Simulation summary

Within MACE-MPA-0 (machine-learned potential), SnSiO4 [Cmmm] (-4.5% biaxial strain in the (100) plane) is found to have a lowest q = 0 optical phonon frequency ν_opt (minus sign if imaginary) of 120.1 cm⁻¹. Within DFT (LDA), TiS2 [P-3m1] (+3% biaxial strain in the (0001) plane, other dimensions held) is found to have a lowest q = 0 optical phonon frequency ν_opt (minus sign if imaginary) of 149.9 cm⁻¹. CaHfO2S [P4/mmm, No. 123] was studied in SevenNet-l3i5 (machine-learned potential), where its lowest q = 0 optical phonon frequency ν_opt (minus sign if imaginary) equals -200.3 cm⁻¹. CaTiMoO6 [P312] was studied in PET-MAD-S 1.6 (machine-learned potential), where its lowest q = 0 optical phonon frequency ν_opt (minus sign if imaginary) equals -160.6 cm⁻¹. AlGa3N3P [Cm, No. 8] was studied in PET-MAD-S 1.6 (machine-learned potential), where its lowest q = 0 optical phonon frequency ν_opt (minus sign if imaginary) equals 125.5 cm⁻¹. Within MACE-MPA-0 (machine-learned potential), TiMnN [I-4m2] is found to have a lowest q = 0 optical phonon frequency ν_opt (minus sign if imaginary) of 140.5 cm⁻¹. Within DFT-PBE, tetragonal O3W [P4/nmm, No. 129] is found to have a lowest q = 0 optical phonon frequency ν_opt (minus sign if imaginary) of -162.5 cm⁻¹. Bi4Ga3In [Cm, No. 8] was studied in MACE-MPA-0 (machine-learned potential), where its lowest q = 0 optical phonon frequency ν_opt (minus sign if imaginary) equals 30.41 cm⁻¹. orthorhombic SiSe2 [Ibam] (+1.5% biaxial strain in the (001) plane) was studied in rev-vdW-DF2, where its lowest q = 0 optical phonon frequency ν_opt (minus sign if imaginary) equals 48.63 cm⁻¹. Cl3P3Pb2Ti2 [P-6m2, No. 187] was studied in MACE-MPA-0 (machine-learned potential), where its lowest q = 0 optical phonon frequency ν_opt (minus sign if imaginary) equals -97.31 cm⁻¹. Within DFT (LDA), I4InNa [P3m1, No. 156] (remark: doubtful) is found to have a lowest q = 0 optical phonon frequency ν_opt (minus sign if imaginary) of 26.89 cm⁻¹. CO8Si3 [C2/m, No. 12] was studied in SevenNet-l3i5 (machine-learned potential) (remark: doubtful: it relaxed to a cell whose proportions differ from the given one's by over 8%), where its lowest q = 0 optical phonon frequency ν_opt (minus sign if imaginary) equals -362.5 cm⁻¹. zinc-blende ZnS [F-43m] (-1.2% biaxial strain in the (001) plane) was studied in DFT-PBE, where its lowest q = 0 optical phonon frequency ν_opt (minus sign if imaginary) equals 265.6 cm⁻¹, its mean electronic dielectric constant ε∞ equals 5.919, its static refractive index n(0) averaged over directions equals 2.433 and its birefringence n∥ − n⊥ relative to the optic axis equals 0.021. Experimentally, unstrained ZnS (sphalerite, F-43m) has an electronic permittivity of 5.2. Experimentally, unstrained ZnS (wurtzite, P63mc) has a size of the birefringence of 0.02. Experimentally, unstrained ZnS (zincblende, F-43m) has a refractive index of 2.4 (300 K). Within PET-MAD-S 1.6 (machine-learned potential), a sheet of SnBiSbSe4 is found to have a lowest q = 0 optical phonon frequency ν_opt (minus sign if imaginary) of 29.25 cm⁻¹. Within PET-OMat-S (machine-learned potential), GeMoSi3Ta [Amm2, No. 38] is found to have a lowest q = 0 optical phonon frequency ν_opt (minus sign if imaginary) of 136.7 cm⁻¹. Mg2SSe [R-3m, No. 166] was studied in MACE-MPA-0 (machine-learned potential), where its lowest q = 0 optical phonon frequency ν_opt (minus sign if imaginary) equals 118.7 cm⁻¹. Within DFT-r2SCAN, AlN2Sc [R-3m, No. 166] (+2% uniaxial strain parallel to [11-20]) is found to have a lowest q = 0 optical phonon frequency ν_opt (minus sign if imaginary) of 204.9 cm⁻¹. Within DFT-PBE, InN4Sc3 [Pm-3m, No. 221] is found to have a lowest q = 0 optical phonon frequency ν_opt (minus sign if imaginary) of 156.2 cm⁻¹ and a birefringence n∥ − n⊥ relative to the optic axis of 0.000. C8GeSi7 [Pm, No. 6] was studied in DFT-PBEsol, where its lowest q = 0 optical phonon frequency ν_opt (minus sign if imaginary) equals 159.0 cm⁻¹, its mean electronic dielectric constant ε∞ equals 7.313 and its static refractive index n(0) averaged over directions equals 2.704. Within modified Tersoff (force field), hexagonal diamond Si [P63/mmc] (+1% uniaxial strain along [1-100]) is found to have a lowest q = 0 optical phonon frequency ν_opt (minus sign if imaginary) of 188.9 cm⁻¹. Sn5Ge7 [P3] was studied in PET-OMat-S (machine-learned potential), where its lowest q = 0 optical phonon frequency ν_opt (minus sign if imaginary) equals 41.91 cm⁻¹. Within DFT (LDA), L10 NiCu [P4/mmm] (+4.5% biaxial strain in the (100) plane) is found to have a lowest q = 0 optical phonon frequency ν_opt (minus sign if imaginary) of 167.9 cm⁻¹. CsGeBrI2 [P4/mmm] was studied in DFT-PBEsol, where its lowest q = 0 optical phonon frequency ν_opt (minus sign if imaginary) equals -74.51 cm⁻¹. BAlSb2 [P-4m2] (-1.2% uniaxial strain along [110]) was studied in DFT-PBE, where its lowest q = 0 optical phonon frequency ν_opt (minus sign if imaginary) equals 71.45 cm⁻¹. CdGaAlSe4 [I-4] was studied in DFT (LDA), where its lowest q = 0 optical phonon frequency ν_opt (minus sign if imaginary) equals 66.85 cm⁻¹. Within DFT (LDA), a nanosheet of MoTe2 (in-plane strain: +0.5%, biaxial) is found to have a lowest q = 0 optical phonon frequency ν_opt (minus sign if imaginary) of 119.3 cm⁻¹. Within DFT-PBE, As3BGa2 [Imm2, No. 44] ((010) biaxial strain, ε = -3%) is found to have a lowest q = 0 optical phonon frequency ν_opt (minus sign if imaginary) of 70.43 cm⁻¹. AgIr2Ta [Fm-3m, No. 225] was studied in PET-OMat-S (machine-learned potential), where its lowest q = 0 optical phonon frequency ν_opt (minus sign if imaginary) equals 129.1 cm⁻¹. AsIn2N [P-4m2, No. 115] was studied in DFT-PBE, where its lowest q = 0 optical phonon frequency ν_opt (minus sign if imaginary) equals 69.38 cm⁻¹. Within DFT-PBEsol, InN2Y [R-3m, No. 166] (with the lattice vectors of ScInN2) is found to have a lowest q = 0 optical phonon frequency ν_opt (minus sign if imaginary) of 142.3 cm⁻¹ and a mean electronic dielectric constant ε∞ of 8.194. Within DFT-PBEsol, 2H delafossite CuInO2 is found to have a lowest q = 0 optical phonon frequency ν_opt (minus sign if imaginary) of 36.90 cm⁻¹. MnS [P6_3/mmc, No. 194] was studied in SevenNet-0 (machine-learned potential) (remark: not the ground state), where its lowest q = 0 optical phonon frequency ν_opt (minus sign if imaginary) equals -136.6 cm⁻¹.